Simulation summary

[r2SCAN] AlCTa₂ (P6₃/mmc), V_Ta–Cl complex, 3 Al and 1 Ta around the chlorine atom: net Bader charge of chlorine = -1.08 e, Cl Bader volume = 20.6 Å3
[r2SCAN+rVV10 on rev-vdW-DF2 geometries] bare Ru(10-10), ordered monolayer of the phosphonic acid C12H27O3P (R-PO(OH)2 → RPO3H* + ½ H2, R = dodecyl), 4.36 molecules per nm², 1 per cell (remark: this kind of calculation missed its lab check; such changes were mostly too negative): work function change upon coating = -1.47 eV
[r2SCAN+rVV10] amorphous MgSiO3, one He atom, at one cell's lowest site, centred 2.37 Å from the nearest atom of the undisturbed glass, closest contact He to O 2.48 Å, at rest (remark: a learned potential made the glass): QTAIM charge of He = -0.02 e, greatest distance moved by any atom of the glass = 0.11 Å, deformation energy of the glass = 0.02 eV
[r2SCAN] AlNi₃ (Pm3̄m), V_Ni–I complex, I coordinated by 11 Ni and 1 Al, one Al displaced from its lattice site onto the Ni sublattice (remark: run without spin, though r2SCAN would give the crystal moments; rough, from a coarse k-mesh): relaxation volume = 12.6 Å3
[r2SCAN] amorphous ternary oxide containing indium and zinc in a mole ratio of 5 to 1, In atom (bonded to 5 O; 3.45 Å from the defect) at interstitial H (charge -1; as H on metal; nearest metals Zn at 1.7 Å, In at 2.2 Å, In at 2.4 Å, Zn at 3.1 Å and In at 3.1 Å) (remark: not checked against measurements; a learned potential made the glass; usually not the lowest form at this charge; includes a lasting rearrangement of the glass; without the cell's charged background, about 0.2 eV higher per unit of positive charge; with the core hole its sign may differ): In 1s BE shift (initial state only) vs. mean In BE of the defect-free film = 0.21 eV, In 1s binding energy shift in the initial-state approximation, relative to the same atom without the defect = 0.24 eV
[r2SCAN] B on C's site with added H near the interface of SiO2 on the polar faces of 4H-SiC, 6.4 Å into the 4H-SiC from interface 1, the Si face, (0001), of 4H-SiC against SiO2 (remark: one site in one model; not checked against measurements): passivation reaction energy referenced to H₂ molecules, with the Fermi level at midgap of 4H-SiC (negative = exothermic) = 0.68 eV
[r2SCAN molecular dynamics] initially bare TiN(100), then modified (N replaced by 2 O: 11.2 per nm²), recoil ejection of O from the surface, kick along the outward normal to the O atom, which has 2 O-Ti bonds to the surface and lies 0.08 Å below the highest atom, 0.71 nm² cell at 0 K, one trajectory after a recoil of 11.31 eV: m(O) within the atomic spheres at t = 56.5 fs = 1.23 Bohr magnetons, m(O) within the atomic spheres at t = 72.25 fs = 1.25 Bohr magnetons
[PBEsol] RP-structured Ca₄Zr₃O₁₀, monodomain P21/c phase under (001) epitaxial strain of -2%, referred to ideal Ruddlesden-Popper axes a ≤ b, fixed-strain response at 0 K (remark: not checked against measurements; the Ruddlesden-Popper cell can't hold tilts that may lower it): directionally averaged static relative permittivity εr = 31.8, zero-frequency dielectric constant for E ⊥ film plane = 39.4, static dielectric constant along a = 27.9, total (electronic + ionic) dielectric constant along b = 27.9, static dielectric constant along c = 39.4
[r2SCAN on r2SCAN+rVV10 geometries] bare CoSi2(111), ending in a Si-Co-Si trilayer, surface Co atom (bonded to 7 Si, and to Cl of the adsorbate; 0.4 Å below the adsorbate-free surface's top heavy atom) beside intact adsorbed WOCl4, coverage 0.91 per nm² (remark: partly dissociated, with a bond stretched by over 18%; at best metastable, as a reacted form is lower): Bader effective charge of cobalt in the ground state = -0.70 e, Bader charge of Co with the core hole (hole charge included) = -0.47 e
[r2SCAN+rVV10] hydroxylated β-Ga₂O₃(010) (5.8 terminal OH/nm², 5.8 bridging OH/nm²), C atom (in C9H21O3Ti; bonded to 3 H and C; one of 6 alike) of the adsorbed product of the step O-H* + Ti(OiPr)4 → O-Ti(OiPr)3* + iPrOH, surface concentration Γ = 0.73 nm⁻² (remark: the product may have lower forms): d(C–H) = 1.09 Å, bond length d(C-C) = 1.52 Å, vertical position with respect to the top non-H surface atom prior to adsorption = 1.6 Å
[r2SCAN+rVV10] Ru/o-ZrO₂/Ru stack in short circuit ((111)-oriented Pca2_1 film, (0001)-oriented metal), 6 cation planes thick, hcp Ru strained to fit the film, abrupt single-domain model, polarization counted from cubic fluorite, with 1/2 H added for each outermost cation at its top interface, polarized toward the top interface (remark: the same calculation in HSE06 missed its lab check): Φn (P pointing away from the interface) = 1.63 eV, electron barrier Φe at the interface with positive bound polarization charge = 1.73 eV, φBp at the interface where P points from the electrode into the film = 2.77 eV, hole SBH at the interface on the head side of the polarization vector = 2.67 eV
[ωB97M-V//ωB97X-D3(BJ)] the gas-phase ion-pair formation e⁻ + V(NtBu)I3 → V(NtBu)I2⁺ + I⁻ + e⁻ (remark: not checked against measurements): thermodynamic threshold (T = 0 K) = 7.31 eV
[LAK on r2SCAN geometries] amorphous Ga-Zn oxide (Ga:Zn = 1:1), O atom (bonded to 1 Ga and 3 Zn at 1.87 to 2.13 Å), defect-free, quenched sample 5 (remark: such values missed their lab check; a learned potential made the glass): C_Q(¹⁷O) = -3.59 MHz
[G0W0@ωB97X-D3(BJ)//ωB97X-D3(BJ)] gaseous MoCl(NCMe)2, name: bis(acetonitrile)chloromolybdenum (remark: not checked against measurements): binding energy of the occupied level numbered 1 from the HOMO, degenerate sets counted once = 7.8 eV, binding energy of the occupied level numbered 2 from the HOMO, degenerate sets counted once = 8.8 eV, binding energy of the occupied level numbered 3 from the HOMO, degenerate sets counted once = 9.0 eV, binding energy of the occupied level numbered 4 from the HOMO, degenerate sets counted once = 9.1 eV, binding energy of the occupied level numbered 5 from the HOMO, degenerate sets counted once = 11.4 eV, binding energy of the occupied level numbered 6 from the HOMO, degenerate sets counted once = 11.6 eV
[transition-state theory on RPBE//r2SCAN+rVV10] single-silanol-terminated (101) surface of α-cristobalite SiO₂ with a hydroxyl density of 4.9 nm⁻², etch step (*CH2)SiF(CH3)2 + HCl(g) → *CH3 + SiClF(CH3)2(g) (HCl breaking the last Si-C back bond), 1.63 nm² supercell (remark: r2SCAN+rVV10 missed its lab check on barriers): base-10 logarithm of the reaction rate in s⁻¹ per unoccupied site, starting from the gaseous reactant at 1 Torr and 25 °C = -27.3, base-10 logarithm of the reaction rate in s⁻¹ per unoccupied site, starting from the gaseous reactant at 1 Torr and 250 °C = -14.6, base-10 logarithm of the reaction rate in s⁻¹ per unoccupied site, starting from the gaseous reactant at 1 Torr and 600 °C = -7.7
[r2SCAN+rVV10] pyridine adsorbed on β-Si3N4(10-10) with 4.5 NH2 and 4.5 NH per nm², non-dissociative adsorption, θ = 0.76 nm⁻²: length of the shortest N-H···N H-bond, measured from the surface H atom to the acceptor = 2.19 Å
[r2SCAN] Hf (P6₃/mmc), Ga diffusing by the vacancy mechanism, occupying the Hf lattice site, associated with a missing Hf atom (remark: this method missed its lab check on differences between solutes): intrinsic diffusion activation energy (equilibrium vacancies) = 3.36 eV, Ea for diffusion at constant cv = 0.84 eV
[PBEsol on r2SCAN geometries] one extra Ta atom in 7% F fluorosilicate glass (SiOF), EF = Eg/2 above the VBM (remark: not checked against measurements; the glass is a bond-switching model; no lower charge was tried): charge state with the lowest formation energy = 1 e
[r2SCAN] diamond cubic Si, N–S defect pair (Nᵢ–S_{Si}), charge 0, Cs symmetry, local vibrational mode: the highest of 3 (remark: may depend on the cell's size and k-points): fraction of the mode's kinetic energy localized on the defect's N atom = 0.82, mode KE fraction on one Si (1.71 Å from defect N) = 0.08, mode KE fraction on one Si (1.74 Å from defect N) = 0.06, mode KE fraction on one Si (1.77 Å from defect N) = 0.04, angle of the mode eigenvector to a ⟨111⟩ axis at the defect's nitrogen atom = 10 deg
[harmonic transition-state theory on r2SCAN+rVV10//rev-vdW-DF2] BH₃* → BH₂* + H* on acac-precovered Ir(111) (1.9 acac/nm²), 1.61 nm² cell, acac: acetylacetonate (remark: the same calculation in rev-vdW-DF2 missed its lab check on clean surfaces' barriers; any barrier to entering the layer is left out; the saddle is mainly another motion than the bond's breaking; further bonds break past the saddle): log10 of the reactive sticking coefficient at 300 °C, neglecting site blocking by the layer = 0.0
[r2SCAN ΔSCF on r2SCAN+rVV10 geometries] clean InP(110) surface, F atom (in F5W; bonded to W; F-W 1.88 Å) of the adsorbed product of the step WF6 → WF5* + F*, surface concentration Γ = 0.68 nm⁻² (remark: not checked against measurements; the product may have lower forms): ΔBE_initial(F 1s) vs. F bonded to W in WF₆(g) = -1.60 eV
[LAK on r2SCAN geometries] amorphous ternary oxide containing indium and gallium in a mole ratio of 3 to 1, H atom (neighbours Ga at 1.54 Å (which has 3 O); nearest O at 2.27 and 2.75 Å) at an O vacancy holding one H (charge 0; as H on metal; the missing O was bonded to 2 In and 1 Ga; nearest metals In at 2.0 Å, Ga at 2.2 Å, Ga at 2.9 Å, In at 3.3 Å and In at 3.6 Å) (remark: not checked against measurements; a learned potential made the glass; it may ionize in a larger cell; this form is never the stable one in HSE06): ¹H isotropic hyperfine parameter a = 36.9 MHz, A_min(¹H) (hyperfine principal value of smallest magnitude) = 32.6 MHz, principal hyperfine parameter Aii of ¹H (second largest in magnitude) = 33.8 MHz, principal value of A(¹H) with the largest magnitude = 44.1 MHz
[r2SCAN on r2SCAN+rVV10 geometries] amorphous Ta₂O₅ surface at a coverage of 4.7 OH per nm², Cl atom (bonded to Mo; accepting an H bond from O; Cl-Mo 2.42 Å) of intact adsorbed MoO2Cl2, surface concentration Γ = 0.79 nm⁻² (remark: one small patch, and a learned potential made the glass; the surface is metastable, as it has a lower form): Bader effective charge of chlorine in the ground state = -0.60 e, Bader charge of Cl with the core hole (hole charge included) = 0.06 e, extra electrons in the adsorbate's Bader volumes with the core hole relative to the ground state (overestimate of charge transfer) = 0.21
[PBEsol on HSE06 geometries] cubic Y2O3 (Ia-3), Ge on Y's site next to interstitial H, charge +1, spin 1/2, on the Y site with 6 O at a mean 2.28 Å, about C1 symmetry, nucleus: O with 1 Ge at 1.81 Å and 3 Y at 2.33 to 2.53 Å, 1.81 Å from the atom with the most spin (remark: this charge is never the stable one): isotropic ¹⁷O hyperfine constant A_iso = -30.7 MHz, electron–nuclear dipolar coupling constant T for ¹⁷O (A∥ = A_iso + 2T) = -10.4 MHz, ¹⁷O nuclear quadrupole coupling e²Qq/h = -5.35 MHz, ∫(ρ↑ − ρ↓) dV over the atom's Voronoi cell = 0.067 electrons
[PBEsol on HSE06 geometries] HfO2 (Pca21), C on O's site next to a vacancy of O, charge +3, spin 1/2, on the O site with 3 Hf at a mean 2.10 Å and the O site with 4 Hf at a mean 2.18 Å, about C1 symmetry, nucleus: Hf with 6 O at 2.02 to 2.18 Å, 2.99 Å from the atom with the most spin (remark: the electron may be partly the host's own): ∫(ρ↑ − ρ↓) dV over the atom's Voronoi cell = 0.034 electrons
[HSE06 on r2SCAN geometries] amorphous ternary oxide containing gallium and zinc in a mole ratio of 1 to 2, O atom (bonded to 1 Ga and 2 Zn; 3.08 Å from the defect) at interstitial H (charge -1; as H on metal; nearest metals Ga at 1.6 Å, Zn at 2.9 Å, Zn at 3.1 Å, Ga at 3.2 Å and Zn at 3.4 Å) (remark: such values missed their lab check; a learned potential made the glass; usually not the lowest form at this charge; the sign means little, as η is near 1): C_Q(¹⁷O) = 4.86 MHz
[HSE06-D3(BJ)//r2SCAN+rVV10] Ge(001)-2x1:H, reaction Si3H8(g) + H* → Si2H5* + SiH4(g) (exchange with a surface group; the molecule's Si atom gives one of its own H atoms to the leaving group, and takes the surface's) at a surface Sn atom next to Ge, surface cell area 2.56 nm² (remark: not checked against measurements; a lower path may exist): activation barrier from the adsorbed state = 1.74 eV, ΔE‡ measured from the infinitely separated reactants = 1.06 eV, reverse barrier from the adsorbed products = 2.02 eV, overall activation energy, largest rise from any state to a later one, with desorption included = 1.74 eV
[HSE06] polar orthorhombic (Pca21) ZrO2 with La on 12.5% of the cation sites and W on 6.25% of the cation sites, stress-free, one quasi-random Zr26La4W2O64 cell (remark: not checked against measurements): Hill-averaged bulk modulus = 142 GPa, Hill average of the shear modulus, μH = 72 GPa
[r2SCAN-D4/SMD//B3LYP-D4 with no outer waters] reaction [Cr(H₂O)₆]³⁺ + C₂H₇NO ⇌ [Cr(C₂H₈NO)(OH)(H₂O)₄]³⁺ + H₂O in aqueous solution, ligand, in any protonation state: ethanolamine (remark: the same calculation in ωB97M-V/SMD missed its lab check; the method's mean absolute error on like measurements is 10.1 log units): log stability constant (log₁₀ K) at 25 °C = 11.7
[HSE06 on r2SCAN geometries] InGaZnO₄ quenched into the amorphous state at 270 K ps⁻¹, Zn atom (bonded to 4 O; 3.78 Å from the defect) at an O vacancy with one H 4.0 Å away (charge +1; as H on metal; the missing O was bonded to 1 In and 2 Zn; the metals nearest to the vacant site are Zn at 1.8 Å, In at 2.2 Å, Zn at 2.3 Å, In at 2.8 Å and Ga at 3.1 Å) (remark: such values missed their lab check; a learned potential made the glass; includes a lasting rearrangement of the glass): ⁶⁷Zn quadrupole coupling constant (C_Q) = 32.2 MHz
[HSE06 on r2SCAN geometries] amorphous ternary oxide containing indium and zinc in a mole ratio of 1 to 2, O atom (neighbours Zn at 1.91 Å (which has 4 O), Zn at 2.00 Å (4 O), In at 2.15 Å (5 O), In at 2.27 Å (4 O); 2.49 Å from the defect) at an O vacancy with one H 3.9 Å away (charge 0; as H on metal; the missing O was bonded to 1 In and 3 Zn; the metals nearest to the vacant site are In at 1.9 Å, Zn at 1.9 Å, In at 2.4 Å, In at 2.6 Å and Zn at 3.2 Å) (remark: not checked against measurements; a learned potential made the glass; it may ionize in a larger cell; this form is never the stable one in HSE06): ¹⁷O isotropic hyperfine coupling constant = -70.6 MHz, oxygen-17 principal hyperfine parameter A of smallest magnitude = -56.1 MHz, ¹⁷O hyperfine coupling Ayy (intermediate-magnitude principal value) = -56.3 MHz, principal ¹⁷O hyperfine coupling constant of largest magnitude = -99.3 MHz
[r2SCAN molecular dynamics] 2×1 reconstructed Si₀.₅Ge₀.₅(100) surface, each dimer atom bearing one H, with Cl substituted for H at a density of 4.9 per square nanometre, recoil ejection of GeCl from the surface, single-trajectory result for a 7.038 eV outward normal recoil of the whole GeCl group, 2 Ge-Ge and 1 Ge-Si bonds to the surface, Ge 2.06 Å below the highest atom, 1.22 nm² cell at 0 K: sum of the sphere-projected local magnetic moments on the GeCl at 176.79 fs = 0.00 Bohr magnetons, sum of the sphere-projected local magnetic moments on the GeCl at 227.39 fs = 0.34 Bohr magnetons